formula & space group & case & expt. & theory & remark & result \\
\hline
fluorite-type SnO2 & Fm-3m & - & - & DFT (PBE) & doubtful: it includes the strain energy of another functional's geometry & structural energy difference relative to the P63/mmc form -171.8 meV per atom \\
AlSc2N3 & C2/c & +0.5% (100) biaxial strain & - & PET-MAD-S 1.6 (machine-learned potential) & - & mean atomic volume 10.4 Å3/atom \\
NbWS2Se2 & P-6m2 & - & - & GFN1-xTB (tight binding) & - & DOS within ~0.2 eV of E_F 0.822 states/eV per atom; C11 48.80 GPa; C12 90.39 GPa; C13 21.67 GPa; C33 85.92 GPa; C44 7.79 GPa \\
Co2Ru2TiTa & Imm2 & - & - & PET-OMat-S (machine-learned potential) & - & mean atomic volume 13.9 Å3/atom \\
W2Se3Te & P-3m1 & P-3m1 configuration, 20% heteroatomic pairs & - & optB86b-vdW & doubtful: it includes the strain energy of another functional's geometry & formation energy per atom -0.40 eV atom⁻¹ \\
AgIn2Sr & P4/mmm & [100] axis strained uniaxially by +1.5% & - & PET-OMat-S (machine-learned potential) & - & min. optical phonon freq. at Γ (imag. as negative) 63.65 cm⁻¹ \\
barium iron tantalate & P4/mmm & +3% (001) biaxial strain & - & DFT (PBEsol) & not the ground state & magnetic moment 0.44 μ_B/atom \\
AlGa2As3 & Imm2 & - & - & HSE06@PBE & - & calculated energy band gap 1.62 eV \\
NaLuSSe & I41md & [110] axis strained uniaxially by +1.5% & - & r2SCAN+D3(BJ)-ATM & - & mean atomic volume 22.3 Å3/atom \\
phosphorus triiodide & P63 & - & - & SevenNet-l3i5+D3(BJ) (machine-learned potential) & - & G_Hill 6.13 GPa; isotropic Young's modulus in the Voigt–Reuss–Hill (VRH) scheme 15.34 GPa; C11 19.53 GPa; C12 5.94 GPa; C13 6.52 GPa; C33 15.68 GPa \\
NiCs4Ge2O7 & P-1 & - & - & r2SCAN meta-GGA & - & magnetic moment 0.00 μ_B/atom \\
HgZnI4 & P-4m2 & +2.4% (001) biaxial strain & - & DFT-LDA & - & calculated minimum vertical band gap 1.242 eV \\
SnHfS2Se2 & P3m1 & - & - & PBE+D3(BJ) & - & calculated energy band gap 0.53 eV \\
AlGa2Sb3 & C2/m & biaxially strained by +2% in the (001) plane, cell otherwise fixed & - & r2SCAN meta-GGA & - & avg. NN distance r_NN 2.907 Å; shortest Sb–neighbor distance in the first coordination shell 2.907 Å; first-shell Sb bond distance (max.) 3.238 Å \\
Ti3ZrSi2Ge2 & Pm & under an applied pressure of 16 GPa & - & CHGNet 0.3.0 (machine-learned potential) & - & mean atomic volume 14.7 Å3/atom \\
HfNbO4 & P21212 & - & - & r2SCAN meta-GGA & - & DOS within ~0.4 eV of E_F 0.486 states/eV per atom \\
Y2TiLaO6 & P3m1 & - & - & DFT (PBE) & - & magnetic moment 0.10 μ_B/atom \\
GaB2N2P & Cm & - & - & rVV10 & - & calculated minimum vertical band gap 1.683 eV \\
Nb2Te3Se & P3m1 & - & - & PBE+D3(BJ) & - & formation energy per atom -0.55 eV atom⁻¹ \\
CdZnSSe & P3m1 & -0.75% biaxial strain in the (0001) plane & - & PET-MAD-S 1.6 (machine-learned potential) & - & strain energy E_s 0.891 meV per atom; direction-averaged in-plane stress σ_ip (positive for tension) -0.790 GPa \\
CrCdCsF6 & Imma & - & - & r2SCAN meta-GGA & - & magnetic moment 0.00 μ_B/atom \\
Sn4Au2NiCo & P2/m & +3% (100) biaxial strain & - & PET-OMat-S (machine-learned potential) & - & mean atomic volume 20.8 Å3/atom \\
anatase titanium dioxide & - & [110] axis strained uniaxially by +0.5% & unstrained TiO2 (anatase, I41/amd): electronic permittivity = 6.25 (at 600 nm), refractive index = 2.6 (at 589 nm, single listed index) & DFT (PBE) & - & min. optical phonon freq. at Γ (imag. as negative) 114.7 cm⁻¹; mean electronic dielectric constant ε_∞ 6.722; long-wavelength index of refraction (isotropic average) 2.593 \\
Nb2Se5 & Pbam & under an applied pressure of 2 GPa & - & revTPSS & - & DOS within ~0.4 eV of E_F 0.238 states/eV per atom \\